Calculated properties

Within WC, CaAu2Si2 (space group I4/mmm) is found to have an average DOS within approximately ±0.2 eV of the Fermi level of 0.279 states/eV per atom.